DFT results

Task: estimate the r2SCAN+D3(BJ)-ATM+SOC result for a B substitutional on Al (site 3 of 5) in monoclinic InGa2Al5P8 (space group Pm, #6) (1 out of 10).
Answer: substitution energy E_sub 1.92 eV

Q: What does DFT-PBEsol give for Sn substituting for Bi (site 2 of 2) in CaBi2ZrO6 (space group R3) (1 in 8)?
A: The substitution energy E_sub is 0.51 eV.

Q: What does MACE-MPA-0 (machine-learned potential) give for an Au substitutional on vanadium in L10 VIr (space group P4/mmm, #123) (1 out of 16)?
A: The substitution energy E_sub is 1.34 eV.

Q: What does SevenNet-l3i5 (machine-learned potential) give for Ga substituting for Si (site 2 of 3) in Si7CGe6 (space group R3) (1 in 14)?
A: The substitution energy E_sub is -0.05 eV.

Task: estimate the DFT-r2SCAN result for a Sb substitutional on Mo in Chevrel-phase Mo3S4 (1 out of 12).
Answer: substitution energy E_sub 3.71 eV

Q: What does DFT-PBEsol give for a Cl substitutional on S (site 4 of 7) in trigonal Mg2Zn6S7Se (space group P3m1, #156) (1 out of 21)?
A: The substitution energy E_sub is 1.61 eV.

Task: estimate the DFT-HSE06 result for a H substitutional on O (site 1 of 3) in thortveitite-type Ca2As2O7 (space group C2/m, #12) (1 out of 21) (remark: doubtful: the cell's symmetry or starting geometry may have kept it from a lower structure).
Answer: substitution energy E_sub 3.57 eV

Q: What does rev-vdW-DF2 give for a Hf substitutional on Nb in tetragonal Nb2Ge (space group I4/mcm, #140) (1 out of 16) (remark: doubtful: it includes the strain energy of another functional's geometry)?
A: The substitution energy E_sub is -0.52 eV.

Task: estimate the HSE06+D3(BJ) result for a Hf substitutional on Ta in 2H-TaSe2 (space group P63/mmc, #194) (1 out of 8).
Answer: substitution energy E_sub -1.07 eV

Task: estimate the DFT-r2SCAN result for a Ca substitutional on La (14-fold site) in hexagonal La5AgPb3 (space group P63/mcm, #193) (1 out of 20).
Answer: substitution energy E_sub -0.03 eV

Task: estimate the r2SCAN+rVV10 result for a Pb substitutional on Ag in tetragonal Ag2MnSnS4 (space group I-42m, #121) (1 out of 8).
Answer: substitution energy E_sub 0.62 eV

Task: estimate the vdW-DF2 result for a Hg substitutional on Zn in tetragonal Ti3WZn2 (space group P4/mmm, #123) (1 out of 8) (remark: doubtful: it includes the strain energy of another functional's geometry).
Answer: substitution energy E_sub 0.15 eV

Task: estimate the r2SCAN+rVV10 result for Te substituting for Si in C40 CrSi2 (space group P6222) (1 in 18) (remark: doubtful: it includes the strain energy of another functional's geometry).
Answer: substitution energy E_sub 4.77 eV

Task: estimate the optB88-vdW result for Pb substituting for Ga in ZrNi4Ga (space group F-43m) (1 in 4) (remark: doubtful: it includes the strain energy of another functional's geometry).
Answer: substitution energy E_sub 1.35 eV

Q: What does DFT-PBEsol give for a N substitutional on As (site 7 of 8) in monoclinic In2GaBAs4 (space group Pm, #6) (1 out of 16)?
A: The substitution energy E_sub is 0.85 eV.

Q: What does DFT-HSE06 give for a Sr substitutional on Ba in monoclinic BaCoSO (space group P21/m, #11) (1 out of 8)?
A: The substitution energy E_sub is 0.19 eV.

Task: estimate the SG4 result for a Sn substitutional on In (next to 3 As and 1 Sb) in monoclinic InAl2As2Sb (space group Pm, #6) (1 out of 4) (remark: doubtful).
Answer: substitution energy E_sub 0.66 eV

Task: estimate the DFT-HSE06 result for a Ta substitutional on Nb in trigonal NbGaF6 (space group P312, #149) (1 out of 6).
Answer: substitution energy E_sub -0.84 eV

Task: estimate the DFT-r2SCAN result for Li substituting for Ga (4-fold site) in Ca2AgGa3Ge4 (space group C222) (1 in 9).
Answer: substitution energy E_sub -1.27 eV

Q: What does MACE-MPA-0 (machine-learned potential) give for a Sb substitutional on Ge (site 4 of 6) in monoclinic Ge3Si (space group P21/m, #11) (1 out of 24)?
A: The substitution energy E_sub is 0.41 eV.

Q: What does DFT-r2SCAN give for a Bi substitutional on Li (site 2 of 2) in hexagonal LiO (1 out of 16) (remark: doubtful)?
A: The substitution energy E_sub is 0.77 eV.

Q: What does PET-OMAD-S (machine-learned potential) give for Ti substituting for Sc in BaSc2Pt2 (space group I4/mmm) (1 in 10)?
A: The substitution energy E_sub is 0.76 eV.

Q: What does optB88-vdW give for a La substitutional on Y (next to 6 Se) in cubic Y4Se3S (space group Pm-3m, #221) (1 out of 16) (remark: doubtful: it includes the strain energy of another functional's geometry)?
A: The substitution energy E_sub is -0.06 eV.

Task: estimate the DFT-r2SCAN result for Cu substituting for Pd in Cr3PdN (space group R-3m) (1 in 7) (remark: doubtful: it includes the strain energy of another functional's geometry).
Answer: substitution energy E_sub -1.14 eV